{"compound": "one Ti atom on free-standing monolayer 1H-MoTe2 with two Te vacancies, one in each face and as close as they can be", "system": "where it lands, in a periodic sheet of 61 atoms", "method": "r2SCAN+rVV10", "E_HOMO − E_vac (atom side) [eV]": -4.76, "ε_LUMO relative to E_vac on the atom's side [eV]": -3.88}
{"compound": "one W atom on free-standing single-layer 1H-MoS2 with 2 S vacancies at nearest separation across the two faces, at +2% (tensile) biaxial strain", "system": "relaxed adsorbed position, 79 atoms per periodic cell of the sheet", "method": "r2SCAN+rVV10", "E_HOMO − E_vac (atom side) [eV]": -5.47, "ε_LUMO relative to E_vac on the atom's side [eV]": -4.80}
{"compound": "isolated Re atom on a suspended pristine 1H-WS2 monolayer", "system": "relaxed adsorbed position, 81 atoms per periodic cell of the sheet", "method": "r2SCAN+rVV10", "E_HOMO − E_vac (atom side) [eV]": -4.97, "ε_LUMO relative to E_vac on the atom's side [eV]": -4.27}
{"compound": "single Pt atom on free-standing ML h-BN with an B-rich 5-7 tilt grain boundary (B-B bonds, misorientation 21.8°)", "system": "binding site reached from above, in-plane periodic sheet, 96 atoms per cell excluding the adatom", "method": "r2SCAN+rVV10", "remark": "the cell has a second, opposite boundary", "E_HOMO − E_vac (atom side) [eV]": -5.25, "ε_LUMO relative to E_vac on the atom's side [eV]": -2.52}
{"compound": "isolated Cd atom on a suspended pristine 1H-WSe2 monolayer", "system": "relaxed adsorbed position, 81 atoms per periodic cell of the sheet", "method": "HSE06+rVV10 on r2SCAN+rVV10 geometries", "E_HOMO − E_vac (atom side) [eV]": -5.57, "ε_LUMO relative to E_vac on the atom's side [eV]": -3.50}
{"compound": "single Sc atom on freestanding 1H-WS2 monolayer with an S divacancy formed by removing the top and bottom S atoms of one column", "system": "relaxed adsorbed position, 79 atoms per periodic cell of the sheet", "method": "HSE06+rVV10 on r2SCAN+rVV10 geometries", "E_HOMO − E_vac (atom side) [eV]": -5.09, "ε_LUMO relative to E_vac on the atom's side [eV]": -3.90}
{"compound": "single Na atom on free-standing ML 1T-PtS2 with a top-bottom S vacancy pair at the shortest possible separation", "system": "relaxed adsorbed position, 46 atoms per periodic cell of the sheet", "method": "HSE06+rVV10 on r2SCAN+rVV10 geometries", "E_HOMO − E_vac (atom side) [eV]": -5.41, "ε_LUMO relative to E_vac on the atom's side [eV]": -4.22}
{"compound": "one Zn atom on free-standing monolayer h-BN with a six-atom hole (one ring)", "system": "where it lands, in a periodic sheet of 66 atoms", "method": "HSE06+rVV10 on r2SCAN+rVV10 geometries", "E_HOMO − E_vac (atom side) [eV]": -5.09, "ε_LUMO relative to E_vac on the atom's side [eV]": -3.07}
{"compound": "lone K atom on a substrate-free pristine 1T-ZrS2 single layer", "system": "relaxed adsorbed position, 48 atoms per periodic cell of the sheet", "method": "r2SCAN+rVV10", "remark": "the spin state depends on the k-mesh", "E_HOMO − E_vac (atom side) [eV]": -4.18, "ε_LUMO relative to E_vac on the atom's side [eV]": -4.10}
{"compound": "free-standing monolayer 1H-MoTe2 with one Mo vacancy", "system": "periodic boundary conditions, 62-atom sheet", "method": "HSE06+rVV10 on r2SCAN+rVV10 geometries", "E_HOMO vs. vacuum [eV]": -5.09, "E_LUMO vs. vacuum [eV]": -4.28}
{"compound": "one Rh atom on free-standing pristine monolayer h-BN", "system": "where it lands, in a periodic sheet of 72 atoms", "method": "HSE06+rVV10 on r2SCAN+rVV10 geometries", "E_HOMO − E_vac (atom side) [eV]": -4.91, "ε_LUMO relative to E_vac on the atom's side [eV]": -2.37}
{"compound": "one Ta atom on free-standing monolayer h-BN with a single B vacancy, at 6% biaxial tension", "system": "where it lands, in a periodic sheet of 71 atoms", "method": "r2SCAN+rVV10", "E_HOMO − E_vac (atom side) [eV]": -3.56, "ε_LUMO relative to E_vac on the atom's side [eV]": -2.12}
{"compound": "lone Mn atom on a substrate-free pristine 1T-HfS2 single layer", "system": "relaxed adsorbed position, 48 atoms per periodic cell of the sheet", "method": "HSE06+rVV10 on r2SCAN+rVV10 geometries", "E_HOMO − E_vac (atom side) [eV]": -5.14, "ε_LUMO relative to E_vac on the atom's side [eV]": -4.63}
{"compound": "one Y atom on free-standing monolayer h-BN with a divacancy", "system": "where it lands, in a periodic sheet of 70 atoms", "method": "r2SCAN+rVV10", "E_HOMO − E_vac (atom side) [eV]": -3.18, "ε_LUMO relative to E_vac on the atom's side [eV]": -2.56}
{"compound": "single Ru atom on free-standing ML 1T-SnS2 with a top-bottom S vacancy pair at the shortest possible separation", "system": "relaxed adsorbed position, 46 atoms per periodic cell of the sheet", "method": "r2SCAN+rVV10", "E_HOMO − E_vac (atom side) [eV]": -6.12, "ε_LUMO relative to E_vac on the atom's side [eV]": -5.40}
{"compound": "single Rh atom on freestanding 1T-PtS2 monolayer with one S vacancy in the top S layer", "system": "binding site reached from above, in-plane periodic sheet, 47 atoms per cell excluding the adatom", "method": "r2SCAN+rVV10", "E_HOMO − E_vac (atom side) [eV]": -6.28, "ε_LUMO relative to E_vac on the atom's side [eV]": -5.41}